Calculated properties

HSE06 on r²SCAN geometries gives a Ga atom (bonded to 5 O at 1.87 to 2.01 Å) in amorphous InGaZnO_x (In/Ga/Zn molar ratio 2/1/2) (quenched sample no. 7, free of defects) (remark: such values missed their lab check; a learned potential made the glass) a ⁷¹Ga NMR quadrupolar coupling parameter C_Q of 12.4 MHz. DFT-r2SCAN gives a Ga atom (bonded to 4 O at 1.79 to 1.87 Å) in amorphous oxide of In and Ga in the atomic ratio 1:5 (quenched sample no. 8, free of defects) (remark: such values missed their lab check; a learned potential made the glass) a ⁷¹Ga NMR quadrupolar coupling parameter C_Q of -26.8 MHz and an asymmetry ηQ of the quadrupole coupling tensor of 0.74. HSE06 on r²SCAN geometries predicts that a Ga atom (bonded to 5 O at 1.89 to 1.98 Å) in amorphous oxide of In and Ga in the atomic ratio 2:1 (quenched sample no. 8, free of defects) (remark: such values missed their lab check; a learned potential made the glass) has a ⁷¹Ga NMR quadrupolar coupling parameter C_Q of -10.9 MHz. DFT-r2SCAN gives a Ga atom (bonded to 4 O; 1.72 Å from the defect) at an O vacancy with two H 3.4 and 5.8 Å away (charge +2; as one H on metal and a hydroxyl; the missing O was bonded to 2 Ga and 1 Zn; the metals nearest to the vacant site are Ga at 1.7 Å, Ga at 2.0 Å, Zn at 2.2 Å, Ga at 3.3 Å and Zn at 3.4 Å) in amorphous Ga-Zn oxide (Ga:Zn = 2:1) (remark: such values missed their lab check; a learned potential made the glass; includes a lasting rearrangement of the glass) a ⁷¹Ga NMR quadrupolar coupling parameter C_Q of -20.2 MHz and an asymmetry ηQ of the quadrupole coupling tensor of 0.88. HSE06 on r²SCAN geometries gives a Ga atom (neighbours O at 1.86, 1.88 and 1.92 Å; H at 1.57 Å; nearest metal Zn at 2.85 Å; 1.57 Å from the defect) at an O vacancy holding two H (charge 0; as two H on metals; the missing O was bonded to 2 Ga and 2 Zn; nearest metals Zn at 1.9 Å, Ga at 2.0 Å, Ga at 2.1 Å, Zn at 2.4 Å and Zn at 3.4 Å) in amorphous InGaZnO_x (In/Ga/Zn molar ratio 1/3/2) (remark: such values missed their lab check; a learned potential made the glass) a ⁷¹Ga NMR quadrupolar coupling parameter C_Q of 23.2 MHz and an asymmetry ηQ of the quadrupole coupling tensor of 0.84. HSE06 on r²SCAN geometries predicts that a Ga atom (bonded to 4 O at 1.84 to 1.91 Å) in amorphous In-Ga-Zn oxide (In:Ga:Zn = 2:1:3) (defect-free, quenched sample 7) (remark: such values missed their lab check; a learned potential made the glass) has a ⁷¹Ga NMR quadrupolar coupling parameter C_Q of 14.7 MHz. HSE06 on r²SCAN geometries predicts that a Ga atom (bonded to 4 O; 3.64 Å from the defect) at an O vacancy (charge +2; the missing O was bonded to 2 Ga and 1 Zn; nearest metals Zn at 1.5 Å, Ga at 2.1 Å, Ga at 2.9 Å, Zn at 3.1 Å and Ga at 3.3 Å) in amorphous Ga-Zn oxide (Ga:Zn = 1:1) (remark: such values missed their lab check; a learned potential made the glass; includes a lasting rearrangement of the glass) has a ⁷¹Ga NMR quadrupolar coupling parameter C_Q of -17.6 MHz. DFT-r2SCAN predicts that a Ga atom (bonded to 4 O; 2.49 Å from the defect) at interstitial H (charge -1; as H on metal; nearest metals In at 1.8 Å, Ga at 2.3 Å, Ga at 2.5 Å, In at 3.0 Å and In at 3.1 Å) in amorphous In-Ga oxide (In:Ga = 1:2) (remark: such values missed their lab check; a learned potential made the glass; usually not the lowest form at this charge) has a ⁷¹Ga NMR quadrupolar coupling parameter C_Q of 19.7 MHz and an asymmetry ηQ of the quadrupole coupling tensor of 0.88. LAK on r²SCAN geometries predicts that a Ga atom (bonded to 5 O; to 4 O without the defect; 2.70 Å from the defect) at interstitial H (charge -1; as a hydroxyl; nearest metals Ga at 2.5 Å, Ga at 2.5 Å, Ga at 2.7 Å, Ga at 2.9 Å and Ga at 3.1 Å) in amorphous Ga2O3 (remark: such values missed their lab check; a learned potential made the glass; metals trap two of the electrons) has a ⁷¹Ga NMR quadrupolar coupling parameter C_Q of -19.2 MHz. DFT-r2SCAN gives a Ga atom (bonded to 4 O; 3.44 Å from the defect) at interstitial H (charge +1; as a hydroxyl; nearest metals Ga at 2.4 Å, Ga at 2.5 Å, Ga at 2.7 Å, Ga at 3.1 Å and Ga at 3.4 Å) in amorphous oxide of Ga and Zn in the atomic ratio 5:1 (remark: such values missed their lab check; a learned potential made the glass; includes a lasting rearrangement of the glass) a ⁷¹Ga NMR quadrupolar coupling parameter C_Q of 7.9 MHz and an asymmetry ηQ of the quadrupole coupling tensor of 0.73. DFT-r2SCAN predicts that a Ga atom (bonded to 5 O at 1.88 to 2.00 Å) in amorphous In-Ga-Zn oxide (In:Ga:Zn = 1:2:1) (defect-free, quenched sample 7) (remark: such values missed their lab check; a learned potential made the glass) has a ⁷¹Ga NMR quadrupolar coupling parameter C_Q of -9.5 MHz and an asymmetry ηQ of the quadrupole coupling tensor of 0.89. HSE06 on r²SCAN geometries gives a Ga atom (bonded to 4 O at 1.82 to 1.88 Å) (the lower in coupling of 2 such) in amorphous In-Ga-Zn oxide (In:Ga:Zn = 1:4:1) (defect-free, quenched sample 7) (remark: such values missed their lab check; a learned potential made the glass; the sign means little, as η is near 1) a ⁷¹Ga NMR quadrupolar coupling parameter C_Q of 15.1 MHz. DFT-r2SCAN predicts that a Ga atom (bonded to 4 O at 1.81 to 1.87 Å) (the higher in coupling of 2 such) in amorphous InGaZnO_x (In/Ga/Zn molar ratio 2/3/1) (quenched sample no. 4, free of defects) (remark: such values missed their lab check; a learned potential made the glass) has a ⁷¹Ga NMR quadrupolar coupling parameter C_Q of 19.6 MHz and an asymmetry ηQ of the quadrupole coupling tensor of 0.44. DFT-r2SCAN predicts that a Ga atom (bonded to 4 O; 3.63 Å from the defect) at interstitial H (charge +1; as a hydroxyl; nearest metals Zn at 2.4 Å, In at 2.5 Å, Zn at 2.5 Å, In at 2.6 Å and Zn at 2.7 Å) in amorphous In-Ga-Zn oxide (In:Ga:Zn = 1:1:4) (remark: such values missed their lab check; a learned potential made the glass; includes a lasting rearrangement of the glass) has a ⁷¹Ga NMR quadrupolar coupling parameter C_Q of -16.2 MHz and an asymmetry ηQ of the quadrupole coupling tensor of 0.86. DFT-r2SCAN predicts that a Ga atom (bonded to 4 O; 3.27 Å from the defect) at interstitial H (charge -1; as H on metal; nearest metals Zn at 1.6 Å, Ga at 1.7 Å, Zn at 3.0 Å, Ga at 3.2 Å and In at 3.3 Å) in InGaZnO4 quenched into the amorphous state at 3 K ps⁻¹ (remark: such values missed their lab check; a learned potential made the glass; usually not the lowest form at this charge) has a ⁷¹Ga NMR quadrupolar coupling parameter C_Q of 28.3 MHz and an asymmetry ηQ of the quadrupole coupling tensor of 0.81. HSE06 on r²SCAN geometries predicts that a Ga atom (bonded to 5 O at 1.87 to 2.05 Å) in amorphous InGaZnO_x (In/Ga/Zn molar ratio 3/2/1) (quenched sample no. 7, free of defects) (remark: such values missed their lab check; a learned potential made the glass) has a ⁷¹Ga NMR quadrupolar coupling parameter C_Q of -15.8 MHz.